Calculated properties

According to r²SCAN+rVV10, Cl/Ru(10-10) with 8.7 Cl atoms nm⁻² adsorbed on the originally clean surface (surface area of 0.92 nm² per cell) (remark: from a provisional projection; r2SCAN+rVV10's magnetism here may be an artefact) has an initial mean ICOHP of intact Ru–Ru backbonds, surface Ru later bonded to 1 added Cl of -1.56 eV and a final-state average ICOHP of the unbroken back bonds to Ru of surface Ru atoms having 1 added Cl neighbors of -1.53 eV.

At the rev-vdW-DF2 level, the Cu(110) slab with a single Ir-for-Cu substitution at 1.2 Å depth shows a height h of Ir above the top atoms of the bare surface of -1.13 Å, a deviation of the iridium atom from the regular lattice position of 0.03 Å, a shortest d(Ir–Cu) of 2.53 Å, a Bader effective charge of Ir of -0.55 e and a largest shift in a host atom's position of 0.06 Å.

At the PBEsol level, a single Mo adatom at a B step (with a triangular microfacet) of Pd(111) (remark: the same calculation in r2SCAN+rVV10 missed its lab check on barriers; the adatom is metastable, as it's lower once it enters or rearranges the surface; the program warned about an electronic state; functionals disagree on its spin) shows an activation energy for adatom hopping on the upper terrace of 0.055 eV, an E_a for hopping along the step foot of 0.387 eV, a ΔE_ES for the hopping mechanism, E_TS(descent) − E_TS(terrace) of 1.124 eV and an ES barrier for descent by exchange, E_saddle(step) − E_saddle(terrace) of 0.089 eV.

According to HSE06 ΔSCF on r²SCAN+rVV10 geometries, a Cl atom (bonded to Ge of the surface; one of 2 alike) of reacted GeCl4 (split into Cl2Ge (on Ge) and 2 × Cl (on Ge)) on pristine p(2×2)-reconstructed Ge(100) with buckled dimers (0.78 nm⁻² coverage) (remark: not checked against measurements; other products may be lower) has a Cl 2p3/2 binding energy shift relative to Cl bonded to Ge in gas-phase GeCl4 of -3.72 eV.

At the r²SCAN+rVV10 level, an interstitial Ar atom in α-arsenic(III) telluride [#12] (remark: this charge state isn't settled) shows a nearest-neighbor Ar-Te distance (charge state +2) of 3.09 Å and a nearest-neighbor Ar-Te distance (charge state 0) of 3.08 Å.

According to r²SCAN on HSE06 geometries, Ta on the Hf site next to La on the Hf site in HZO [#7] (polar orthorhombic phase, Hf and Zr in alternate (001) planes, charge +1, spin 1/2, about C1 symmetry, nucleus: O with 1 O at 2.08 Å, 2 Hf at 2.21 to 2.25 Å and 2 Zr at 2.22 to 2.33 Å, 2.08 Å from the atom with the most spin) (remark: a lower, rearranged state exists; in a test radical the isotropic part was over 25% off the all-electron value) has a ¹⁷O hyperfine coupling (A_xx + A_yy + A_zz)/3 of -84.3 MHz and a ¹⁷O dipolar hyperfine coupling T (A∥ = a_iso + 2T) of -63.1 MHz.

According to r2SCAN, a Ga atom (bonded to 4 O; 3.86 Å from the defect) at an O vacancy (charge +2; the missing O was bonded to 1 In and 2 Zn; nearest metals Zn at 2.0 Å, In at 2.2 Å, Zn at 2.4 Å, Ga at 2.7 Å and Ga at 2.7 Å) in InGaZnO4 in the amorphous state (remark: not checked against measurements; a learned potential made the glass; without the cell's charged background, about 0.2 eV higher per unit of positive charge; with the core hole its sign may differ) has an initial-state Ga 1s binding energy relative to the average for gallium in the defect-free film of 0.33 eV and an initial-state gallium 1s core-electron binding energy minus that of the same atom without the defect of -0.06 eV.

According to r²SCAN+rVV10, Zn+W co-substituted GaN in the zinc blende structure (cation site fractions: Zn 25%, W 8.33%) (zero stress, one Ga32Zn12W4N48 special quasirandom structure (SQS)) has an average effective coordination number of Ga of 3.9, an average bond length of Ga of 1.943 Å, an average effective coordination number of Zn of 3.7, an average bond length of Zn of 2.009 Å, an average effective coordination number of W of 4.0 and an average bond length of W of 1.873 Å.

At the r²SCAN with semicore states level, an O atom (bonded to 1 In and 2 Ga at 1.85 to 2.18 Å) in amorphous oxide with a metal composition of In:Ga:Zn = 1:4:1 (quenched sample no. 3, free of defects) (remark: such values missed their lab check; a learned potential made the glass) shows a ¹⁷O quadrupole coupling constant (C_Q) of 6.36 MHz.

According to r²SCAN+rVV10, the reaction Si-H + HBr → Si-Br + H2 of one molecule with one Si-H bond in amorphous SiCN:H with a hydrogen content of 21 at.% (simulation cell Si46N32C26H28) (at one 1.49 Å bond picked for a low transition state, with the attacked Si bonded to H at 1.49, N at 1.81, C at 1.94 and C at 2.13 Å, and the leaving H to 1 Si, at the transition state) (remark: the glass is a bond-switching model; the highest of 2 saddles) has a magnitude of the imaginary frequency with all other glass atoms fixed of 27 cm-1, a leaving-group distance d(Si–H_lg) at the attacked Si of 2.90 Å, a Si–Br distance (attacked atom to the molecule's Br) of 3.59 Å, a r(Br_mol···H_transferred) of 2.59 Å and a H–H distance between the leaving and transferred atoms of 0.76 Å.

According to DD-RSH-CAM, Pb on the Al site in zinc blende aluminium phosphide [#216] (remark: spin-orbit coupling matters here, and is left out; a lower state may be missing; a charge may not be stable; this method missed its lab check) has a (0/-1) thermodynamic transition level above the valence band edge of 2.48 eV and a (0/-1) thermodynamic transition level below the conduction band edge of 0.01 eV.

According to r2SCAN, an O atom (bonded to 1 In and 3 Zn; to 1 In and 2 Zn without the defect; 3.95 Å from the defect) at an O vacancy (charge +2; the missing O was bonded to 1 In and 2 Zn; nearest metals Zn at 2.1 Å, Zn at 2.1 Å, In at 2.5 Å, In at 3.4 Å and Zn at 3.5 Å) in amorphous In-Zn oxide (In:Zn = 1:1) (remark: not checked against measurements; a learned potential made the glass; without the cell's charged background, about 0.2 eV higher per unit of positive charge; with the core hole its sign may differ) has an initial-state O 1s binding energy relative to the average for oxygen in the defect-free film of -0.22 eV and an initial-state oxygen 1s core-electron binding energy minus that of the same atom without the defect of -0.01 eV.

According to r2SCAN, Ga on Ru's site in amorphous Ru72B28 (mean over sites) (remark: not checked against measurements; a learned potential made the glass; some hops end in hardly any well; only 2 sites gave a value; sites were chosen for an easy hop of the host's atom) has a vacancy-mediated migration barrier into an adjacent Ru vacancy of 0.56 eV.

At the optB86b-vdW on r²SCAN geometries level, vacancy-mediated Sb diffusion in molybdenum [#229] (Mo-site substitutional–vacancy pair, vacancy also on the Mo site) (remark: not checked against measurements) shows an activation energy for migration in three dimensions of 1.68 eV, a highest saddle-point energy for solute jumps, relative to the most stable solute–vacancy pair of 0.53 eV and an E_b(solute–vacancy), with E_b > 0 for attraction of 0.63 eV.

At the optB88-vdW on rev-vdW-DF2 geometries level, an ordered monolayer of the carboxylic acid C12H24O3 (R-COOH → RCOO* + ½ H2, R = 11-hydroxyundecyl) on Co(0001) (clean surface) (remark: not checked against measurements; a small difference, which magnifies errors) shows a reaction energy ΔE_r per molecule inserted into the monolayer (from 3.81 to 4.76 molecules/nm², negative if downhill) of -2.9 eV and a reaction energy ΔE_r per molecule inserted into the monolayer (from 4.76 to 5.44 molecules/nm², negative if downhill) of -3.0 eV.

At the r2SCAN level, F on O's site in amorphous In-Ga oxide (In:Ga = 1:1) (charge +1, as a fluoride ion, with F bonded to Ga at 1.92 Å, In at 2.19 Å) (remark: a learned potential made the glass) shows a wavenumber of the highest harmonic normal mode of the defect in a frozen host of 443 cm-1 and a Bader charge q_Bader of that F of -0.80 e.